Within HSE, the neutral point defect Sn_i in tetragonal Ba2Mg4Sn3Sb (P-4m2) (supercell of 40 atoms) (remark: doubtful) is found to have a N(E) within ~0.4 eV of EF of 0.172 states/eV per atom.